{"compound": "noncrystalline SiO2 surface with 4.1 OH per 100 Å²", "system": "etch step (*O)2SiF2 + H2S(g) → (*O)SiF2(SH) + *OH (H2S breaking the Si-O back bond; once the site has reacted with 1 HF), fourfold-coordinated Si, initially 1.57/1.58 Å from its F neighbors and 1.60/1.61 Å from its O neighbors, 1.61 Å bond dissociates, 1.45 nm² simulation cell", "method": "transition-state theory on HSE06-D3(BJ)//r²SCAN+rVV10 with a ωB97M-V cluster correction", "remark": "r2SCAN+rVV10 missed its lab check on barriers; one patch of a glass that a learned potential made; one site of one small amorphous model; the surface is metastable, as it has a lower form", "log10 of the reaction rate per free site in s⁻¹ from the gas phase at 1 Torr and 25 °C": -23.1, "log10 of the reaction rate per free site in s⁻¹ from the gas phase at 1 Torr and 250 °C": -12.4, "log10 of the reaction rate per free site in s⁻¹ from the gas phase at 1 Torr and 600 °C": -6.5, "log₁₀ of the surface reaction rate constant k (s⁻¹) from the adsorbed state at 25 °C": -19.5, "log₁₀ of the surface reaction rate constant k (s⁻¹) from the adsorbed state at 250 °C": -6.3, "log₁₀ of the surface reaction rate constant k (s⁻¹) from the adsorbed state at 600 °C": 0.7}
{"compound": "wurtzite gallium(III) nitride", "system": "titanium at an interstitial site, spin state with total moment 1 μB for defect charge +3 and 2 μB for defect charge +2", "method": "DD-r²SCAN", "remark": "such values missed their lab check", "vertical photoluminescence energy for electron capture at charge +3 [eV]": 0.56, "vertical optical transition energy for electron ionization at q = +2 [eV]": 2.49, "vertical emission energy for radiative capture of a hole by the defect in charge state +2 [eV]": 1.20, "vertical optical ionization energy, hole to the valence band, initial charge state +3 [eV]": 3.13}
{"compound": "the gas-phase dissociation RhOCl⁻ → RhO + Cl⁻", "method": "ωB97M-V//ωB97X-D3(BJ)", "remark": "not checked against measurements", "reaction energy for dissociation at 0 K [eV]": 2.67}
{"compound": "Cl adatom on Rh(111) precovered with 4.0 Cl atoms per nm²", "system": "slab cell with a surface area of 1.01 nm²", "method": "optB88-vdW//rev-vdW-DF2", "remark": "the same calculation in rev-vdW-DF2 missed its lab check on clean surfaces", "adsorption energy E_ads (negative = bound) [eV]": -3.20, "adsorption energy difference from the bare surface (positive if weaker) [eV]": 0.32}
{"compound": "chlorinated (-111)-oriented slab of monoclinic HfO2 with 9.2 × 10¹⁴ chlorine atoms per cm²", "system": "reaction Hf(acac)3* + Cl* + Hacac(g) → Hf(acac)4* + HCl(g) at a top Hf atom (originally bonded to 4 O and 3 Cl), 1.31 nm² slab cell", "method": "RPBE//r²SCAN+rVV10", "remark": "not checked against measurements; a state may be metastable; crowded by its periodic images; includes the strain of a crowded layer; may include a rearrangement of the surface", "reaction energy for uptake of the ligand [eV]": 0.60}
{"compound": "WSi2–TaN–WSi2 sandwich (electrodes: C11b (110), interlayer: Ta-terminated NaCl-structure (111), 7 atomic planes)", "system": "stack listed bottom to top, 3:7:3 surface unit cells, maximum strain 3.4%, twist between close-packed rows of successive crystals 19° then 19°", "method": "r²SCAN + Landauer transport", "remark": "this method missed its lab check on sharp joins of pure metals; an idealized interface; sensitive to the cell, as the crystal has few channels; a lower structure may exist", "RA [fΩ m²]": 15.6, "1 − T̄ (T̄ = mean electron transmission probability) [%]": 67.5, "area-normalized Landauer conductance [×10¹⁵ S/m²]": 0.04319}
{"compound": "glassy InGaZnO4", "system": "Ga atom (bonded to 4 O at 1.82 to 1.86 Å), sample 5, generated by quenching, no defect introduced", "method": "LAK on r²SCAN geometries", "remark": "such values missed their lab check; a learned potential made the glass", "⁷¹Ga NMR quadrupolar coupling parameter C_Q [MHz]": 10.7}
{"compound": "2×1 reconstruction of the clean Si(001) surface", "system": "reaction SiH3Cl(g) → SiH2Cl* + H* (dissociative adsorption; SiH2Cl goes to the Ge atom and H to the Si atom) at neighbouring atoms of two dimers in one row (bare Si and bare Ge), in-plane supercell area 2.36 nm²", "method": "rev-vdW-DF2//r²SCAN+rVV10", "remark": "r2SCAN+rVV10 missed its lab check on barriers; a state with two lone dangling bonds may have a lower, spin-polarized form", "activation barrier from the adsorbed state [eV]": 0.50, "ΔETS with reactants at infinite separation as reference [eV]": 0.03, "ΔE‡_rev [eV]": 1.42, "overall barrier height, largest energy difference between any state and a later, higher one [eV]": 0.50}
{"compound": "anatase TiO2", "space_group": "I41/amd", "system": "interstitial H, charge +1, Cs symmetry, local vibrational mode: the 2nd highest of 2, a bend or wag of H across its bond to O", "method": "HSE06 at r²SCAN's lattice", "remark": "may lie within the host's longitudinal optical band", "harmonic vibrational frequency [cm^-1]": 953}
{"compound": "clean Ta(110) single-crystal surface", "system": "ordered monolayer of the carboxylic acid C5H10O2 (R-COOH → RCOO* + ½ H2, R = butyl), grafting density 4.35 molecules/nm², 1 per simulation cell", "method": "optB88-vdW on rev-vdW-DF2 geometries", "remark": "not checked against measurements; a carboxylate has bent over, and binds through its carbon too", "reaction energy per molecule relative to the uncoated surface and gas-phase molecules (negative = favorable) [eV]": -3.71}
{"compound": "the reaction C2H4* + O* → CH2CH* + OH* on Cu(111)", "method": "harmonic transition-state theory on r²SCAN+rVV10//rev-vdW-DF2", "remark": "the same calculation in rev-vdW-DF2 missed its lab check on barriers", "log10 of the forward rate coefficient in s⁻¹ per surface site at 200 °C, for unit coverages of the reactants": 3.0, "log10 of the forward rate coefficient in s⁻¹ per surface site at 300 °C, for unit coverages of the reactants": 4.7, "log10 of the forward rate coefficient in s⁻¹ per surface site at 400 °C, for unit coverages of the reactants": 5.8, "common logarithm of the rate constant of the back reaction in s⁻¹ per site, at 300 °C and unit coverages": 4.5}
{"compound": "4H-carborundum", "system": "germanium-for-carbon substitution, polytype 4H, h site of the C sublattice, defect charge +1, spin moment 1 μB", "method": "DFT-r2SCAN", "remark": "rough, as its electronic state depends on the k-points", "Ge off-centering distance d_off [Å]": 0.04}